## reactant complex of the gas-phase ligand exchange Cu(P(CH3)3)Cp + AlCl3 → Cu(P(CH3)3)Cl + AlCpCl2, singlet spin state
ωB97M-V//ωB97X-D3(BJ) results
remark: not checked against measurements
relative enthalpy at 298 K (vs. separated reactants): -109.3 kJ mol⁻¹

## product complex of the gas-phase ligand exchange Rh(hfac)(CO)2 + SiH2Cl2 → RhH(CO)2 + SiHCl2OC(CF3)(CHC(CF3)(O)), singlet; hfac: hexafluoroacetylacetonate
PBE0-D3(BJ)//ωB97X-D3(BJ) results
remark: not checked against measurements
relative enthalpy at 298 K (vs. separated reactants): 16.1 kJ mol⁻¹

## reactant-complex minimum on the gas-phase potential energy surface for the protolysis In(CH$_{3}$)$_{3}$ + CH$_{3}$C(O)OH → In(CH$_{3}$C(O)O)(CH$_{3}$)$_{2}$ + CH$_{4}$, singlet spin state
PW6B95-D3(BJ)//ωB97X-D3(BJ) results
remark: not checked against measurements
relative enthalpy at 298 K (vs. separated reactants): -47.4 kJ mol⁻¹

## pre-reaction complex of the gas-phase protolysis WO(OH)₂Cl₂ + H₂O → WO(OH)₃Cl + HCl, singlet spin state
r2SCAN-D4//ωB97X-D3(BJ) results
remark: not checked against measurements
relative enthalpy at 298 K (vs. separated reactants): -50.3 kJ mol⁻¹

## product complex of the gas-phase protolysis InCp + HCl → InCl + CpH, singlet spin state
PW6B95-D3(BJ)//ωB97X-D3(BJ) results
remark: not checked against measurements
relative enthalpy at 298 K (vs. separated reactants): -57.2 kJ mol⁻¹

## encounter complex in the gas-phase protolytic reaction of Zr(CH$_{3}$O)$_{2}$Cl$_{2}$ with CH$_{3}$OH yielding Zr(CH$_{3}$O)$_{3}$Cl and HCl, singlet spin state
ωB97M-V//ωB97X-D3(BJ) results
remark: not checked against measurements
relative enthalpy at 298 K (vs. separated reactants): -68.8 kJ mol⁻¹

## product complex in the MoBr$_{3}$ + SiBrCl$_{3}$ abstraction channel of the gas-phase MoBr$_{4}$ + SiCl$_{3}$ reaction, on the quartet potential energy surface
ωB97M-V//ωB97X-D3(BJ) results
remark: not checked against measurements
relative enthalpy at 298 K (vs. separated reactants): -141.0 kJ mol⁻¹

## exit-channel complex of the gas-phase Si(OCH$_{3}$)$_{3}$(CH$_{2}$CH$_{2}$CH$_{3}$) + SiCl(OSiH$_{3}$)$_{3}$ → SiCl(OCH$_{3}$)$_{2}$(CH$_{2}$CH$_{2}$CH$_{3}$) + Si(OCH$_{3}$)(OSiH$_{3}$)$_{3}$ reaction, singlet; second reactant: a molecular model of a chloride; surface modeled: silica
r2SCAN-D4//ωB97X-D3(BJ) results
remark: not checked against measurements
relative enthalpy at 298 K (vs. separated reactants): -43.9 kJ mol⁻¹

## product complex for the gas-phase protonolysis reaction GeCl$_{2}$(NH$_{2}$)$_{2}$ + NH$_{3}$ → GeCl(NH$_{2}$)$_{3}$ + HCl, singlet spin state
PW6B95-D3(BJ)//ωB97X-D3(BJ) results
remark: not checked against measurements
relative enthalpy at 298 K (vs. separated reactants): 27.4 kJ mol⁻¹

## the product complex of the gas-phase ligand exchange W((CH3)3CN)2(N(CH3)2)2 + Si2H6 → WH((CH3)3CN)2(N(CH3)2) + CH3N(CH3)SiH2SiH3, singlet
PBE0-D3(BJ)//ωB97X-D3(BJ) results
remark: not checked against measurements
relative enthalpy at 298 K (vs. separated reactants): -0.8 kJ mol⁻¹

## the reactant complex of the gas-phase protolysis WH2Cp2 + CH3CH(CH3)OH → WH(CH3CH(CH3)O)Cp2 + H2, singlet
PBE0-D3(BJ)//ωB97X-D3(BJ) results
remark: not checked against measurements
relative enthalpy at 298 K (vs. separated reactants): -32.4 kJ mol⁻¹

## product complex of the gas-phase protolysis Ru(acac)2(CO)2 + HI → Ru(acac)I(CO)2 + Hacac, singlet; Hacac: acetylacetone (enol), acac: acetylacetonate
r2SCAN-D4//ωB97X-D3(BJ) results
remark: not checked against measurements
relative enthalpy at 298 K (vs. separated reactants): -72.1 kJ mol⁻¹

## post-reaction complex for the gas-phase ligand metathesis Hf(CH$_{3}$)$_{3}$F + Al(CH$_{3}$)$_{3}$ → Hf(CH$_{3}$)$_{4}$ + Al(CH$_{3}$)$_{2}$F, singlet spin state
PW6B95-D3(BJ)//ωB97X-D3(BJ) results
remark: not checked against measurements
relative enthalpy at 298 K (vs. separated reactants): -78.2 kJ mol⁻¹

## ligand-transfer intermediate in the gas-phase reaction Co(CH$_{2}$CHCH$_{2}$)(CO)$_{3}$ + Al(C$_{2}$H$_{5}$)$_{3}$ → Co(C$_{2}$H$_{5}$)(CO)$_{3}$ + Al(CH$_{2}$CHCH$_{2}$)(C$_{2}$H$_{5}$)$_{2}$, on the singlet surface, new bonds made with the old ones still present
r2SCAN-D4//ωB97X-D3(BJ) results
remark: not checked against measurements
relative enthalpy at 298 K (vs. separated reactants): 46.4 kJ mol⁻¹

## post-reaction complex for the gas-phase ligand metathesis TaI$_{5}$ + GeH$_{4}$ → TaHI$_{4}$ + GeH$_{3}$I, singlet spin state
ωB97M-V//ωB97X-D3(BJ) results
remark: not checked against measurements
relative enthalpy at 298 K (vs. separated reactants): -7.4 kJ mol⁻¹

## intermediate of the gas-phase ligand exchange W((CH3)3CN)2(N(CH3)2)2 + BH3 → WH((CH3)3CN)2(N(CH3)2) + BH2N(CH3)2, on the singlet surface, new bonds made with the old ones still present
ωB97M-V//ωB97X-D3(BJ) results
remark: not checked against measurements
relative enthalpy at 298 K (vs. separated reactants): -154.8 kJ mol⁻¹

## intermediate of the gas-phase ligand exchange Ru(acac)2(CO)2 + BH3 → RuH(acac)(CO)2 + BH2OC(CH3)(CHC(CH3)(O)), singlet, with both the old and the new bonds; acac: acetylacetonate
PW6B95-D3(BJ)//ωB97X-D3(BJ) results
remark: not checked against measurements
relative enthalpy at 298 K (vs. separated reactants): -104.3 kJ mol⁻¹

## encounter complex in the gas-phase protolytic reaction of Ti(OH)Cl$_{3}$ with H$_{2}$O yielding Ti(OH)$_{2}$Cl$_{2}$ and HCl, singlet spin state
ωB97M-V//ωB97X-D3(BJ) results
remark: not checked against measurements
relative enthalpy at 298 K (vs. separated reactants): -35.3 kJ mol⁻¹

## intermediate formed en route to CrO(BCl$_{2}$O)Cl$_{3}$ in the gas-phase addition reaction between CrO$_{2}$Cl$_{2}$ and BCl$_{3}$, on the singlet surface, new bonds made with the old ones still present
ωB97M-V//ωB97X-D3(BJ) results
remark: not checked against measurements
relative enthalpy at 298 K (vs. separated reactants): 65.6 kJ mol⁻¹

## intermediate of the gas-phase ligand exchange Sc(Me-amd)Cp2 + AlCl3 → ScCp2Cl + Al(Me-amd)Cl2, singlet, with both the old and the new bonds; Me-amd: N,N'-dimethylacetamidinate
ωB97M-V//ωB97X-D3(BJ) results
remark: not checked against measurements
relative enthalpy at 298 K (vs. separated reactants): -181.9 kJ mol⁻¹

## intermediate complex in the gas-phase protolytic reaction between Ta(OH)$_{3}$I$_{2}$ and H$_{2}$O forming Ta(OH)$_{4}$I and HI, on the singlet surface, old H-O bond retained and new Ta-O bond formed, other reacting bonds absent
ωB97M-V//ωB97X-D3(BJ) results
remark: not checked against measurements
relative enthalpy at 298 K (vs. separated reactants): -27.4 kJ mol⁻¹

## product complex for the gas-phase silylation reaction IrCl₃ + SiHCl₃ → Ir(SiCl₃)Cl₂ + HCl, spin triplet
r2SCAN-D4//ωB97X-D3(BJ) results
remark: not checked against measurements; strong spin-orbit coupling is left out
relative enthalpy at 298 K (vs. separated reactants): -103.0 kJ mol⁻¹

## the product complex of the gas-phase protolysis Rh(hfac)(CO)2 + HCl → RhCl(CO)2 + Hhfac, singlet; Hhfac: hexafluoroacetylacetone (enol), hfac: hexafluoroacetylacetonate
PBE0-D3(BJ)//ωB97X-D3(BJ) results
remark: not checked against measurements
relative enthalpy at 298 K (vs. separated reactants): -12.4 kJ mol⁻¹

## an intermediate of the gas-phase reaction Hf(CH3O)(MeCp)2(CH3) + HOSiH2OSiH2OH → Hf(OSiH2OSiH2OH)(CH3O)(MeCp)2 + CH4, singlet, whose only reacting bonds are the old H-O and the new H-C, off the path; path: direct proton transfer from the second OH; second reactant: a molecular model of a pair of neighbouring silanols; surface modeled: silica
PW6B95-D3(BJ)//ωB97X-D3(BJ) results
remark: not checked against measurements
relative enthalpy at 298 K (vs. separated reactants): -225.4 kJ mol⁻¹

## an intermediate of the gas-phase ligand exchange Hf(N(CH3)2)3Cp + BH3 → HfH(N(CH3)2)2Cp + BH2N(CH3)2, singlet, with both the old and the new bonds
PW6B95-D3(BJ)//ωB97X-D3(BJ) results
remark: not checked against measurements
relative enthalpy at 298 K (vs. separated reactants): -201.2 kJ mol⁻¹

## product complex (PC) for the abstraction SiH$_{3}$N(CH$_{3}$)$_{2}$(g) + O(g) → SiH$_{3}$N(CH$_{2}$)(CH$_{3}$)(g) + OH(g), triplet spin state
PW6B95-D3(BJ)//ωB97X-D3(BJ) results
remark: not checked against measurements
relative enthalpy at 298 K (vs. separated reactants): -68.2 kJ mol⁻¹

## post-reaction complex for the gas-phase ligand metathesis SnH$_{3}$Cl + AlH$_{3}$ → SnH$_{4}$ + AlH$_{2}$Cl, singlet spin state
PW6B95-D3(BJ)//ωB97X-D3(BJ) results
remark: not checked against measurements
relative enthalpy at 298 K (vs. separated reactants): -107.8 kJ mol⁻¹

## reactant-side complex (gas-phase ligand exchange, MoOF$_{4}$ + Al(C$_{2}$H$_{5}$)$_{3}$ → MoO(C$_{2}$H$_{5}$)F$_{3}$ + Al(C$_{2}$H$_{5}$)$_{2}$F), singlet spin state
PBE0-D3(BJ)//ωB97X-D3(BJ) results
remark: not checked against measurements
relative enthalpy at 298 K (vs. separated reactants): -35.1 kJ mol⁻¹

## product complex of the gas-phase protolysis WH2Cp2 + HBr → WH2CpBr + CpH, singlet spin state
PBE0-D3(BJ)//ωB97X-D3(BJ) results
remark: not checked against measurements
relative enthalpy at 298 K (vs. separated reactants): -25.8 kJ mol⁻¹

## pre-reaction complex of the gas-phase oxidative addition RhCl₃ + H₂O → RhH(OH)Cl₃, singlet spin state
r2SCAN-D4//ωB97X-D3(BJ) results
remark: not checked against measurements; a ground state's spin is unsure
relative enthalpy at 298 K (vs. separated reactants): -97.3 kJ mol⁻¹

## intermediate of the gas-phase protolysis Ru(C2H5)Cp(CO)2 + CH3OH → Ru(CH3O)Cp(CO)2 + C2H6, singlet, in which the incoming O or N is bound to a CO's carbon
r2SCAN-D4//ωB97X-D3(BJ) results
remark: not checked against measurements
relative enthalpy at 298 K (vs. separated reactants): 47.3 kJ mol⁻¹

## intermediate in the gas-phase reaction RuF₅ + Si₂Cl₆ → Ru(SiCl₃)F₄ + SiCl₃F, S = 3/2, reacting bonds limited to Ru-F (old) and Si-F (new)
PW6B95-D3(BJ)//ωB97X-D3(BJ) results
remark: not checked against measurements
relative enthalpy at 298 K (vs. separated reactants): -142.0 kJ mol⁻¹